Computed values

compound & space group & theory & result \\
\hline
Ba$_{2}$ClFO & Cmme & HSE & calculated direct band gap 4.75 eV \\
BaMgSi & P21/m & HSE & calculated direct band gap 0.26 eV \\
F$_{13}$KSb$_{4}$ & I4/m & HSE & calculated direct band gap 6.16 eV \\
Cl$_{2}$CrIRb & P4$_{2}$/mcm & r2SCAN+U & calculated direct band gap 1.06 eV \\
BaKSb & P6$_{3}$/mmc & HSE & calculated direct band gap 1.05 eV \\
Na2CuSb & Cmcm & HSE & calculated direct band gap 1.24 eV; ρ 3.86 g/cm³; ΔE vs. competing phases -22 meV/atom \\
CClN$_{3}$Sr$_{3}$ & P3m1 & HSE & calculated direct band gap 2.30 eV \\
ordered Ba$_{0.5}$Sr$_{0.5}$Mn$_{2}$N$_{2}$ & P4/mmm & r²SCAN & calculated direct band gap 0.34 eV \\